Computed values

When a single Ni adatom at a close-packed step of Rh(100) is calculated with transition-state theory on r2SCAN+rVV10 with PBEsol's prefactor (remark: this method missed its lab check on barriers; the program warned about an electronic state; the slab's magnetism may be an artefact), the jump rate per path over the step edge to the lower terrace at 25 °C is 4.5e-08 s⁻¹, the jump rate per path over the step edge to the lower terrace at 100 °C is 0.00045 s⁻¹, the jump rate per path over the step edge to the lower terrace at 250 °C is 17 s⁻¹ and the jump rate per path over the step edge to the lower terrace at 400 °C is 5600 s⁻¹.
When one Zr adatom at the triangular-microfaceted B step of the Cu(111) surface is calculated with transition-state theory on RPBE with r2SCAN+rVV10's prefactor (remark: the same calculation in r2SCAN+rVV10 missed its lab check on barriers; the adatom is metastable, as it's lower once it enters or rearranges the surface), the jump rate per path over the step edge to the lower terrace at 25 °C is 4.4e-05 s⁻¹, the jump rate per path over the step edge to the lower terrace at 100 °C is 0.092 s⁻¹, the jump rate per path over the step edge to the lower terrace at 250 °C is 570 s⁻¹ and the jump rate per path over the step edge to the lower terrace at 400 °C is 72000 s⁻¹.